GeAsSe (space group Pnna), Te on Se's site, with the pure elements as reservoirs
functional: hybrid DFT (HSE06)
remark: not checked against measurements
formation energy with the Fermi level at midgap: 0.57 eV
defect charge state q (EF at midgap): 0.00 e
E_f(q = 0, EF = E_VBM): 0.57 eV

amorphous In-Zn oxide (In:Zn = 1:5), Zn atom (bonded to 4 O; to 5 O without the defect; 2.24 Å from the defect) at an O vacancy (charge +2; the missing O was bonded to 1 In and 3 Zn; nearest metals Zn at 2.2 Å, In at 2.3 Å, Zn at 2.3 Å, Zn at 2.5 Å and Zn at 3.3 Å)
functional: DFT (r2SCAN)
remark: such values missed their lab check; a learned potential made the glass; the sign means little, as η is near 1
C_Q (e²qQ/h) of ⁶⁷Zn: -20.1 MHz
asymmetry parameter of the nuclear quadrupole interaction: 1

monoclinic HfO2 (space group P21/c), In on Hf's site next to Y on Hf's site, charge -1, spin 1/2, about C1 symmetry, nucleus: O with 4 Hf at 2.14 to 2.26 Å, 2.69 Å from the atom with the most spin
functional: DD-PBE0 on HSE06 geometries
remark: this charge is never the stable one
¹⁷O A_iso: -4.23 MHz
¹⁷O anisotropic HFCC A_aniso (A∥ = A_iso + 2A_aniso): -4.91 MHz
¹⁷O CQ: 0.69 MHz
Voronoi spin population of the atom: 0.025 electrons

F–H bond cleavage in adsorbed HF, leaving F* and H*, on CoSi2(110) with mixed Co/Si termination
functional: rev-vdW-DF2
remark: not checked against measurements
reaction energy for separately adsorbed reactants and products: -1.23 eV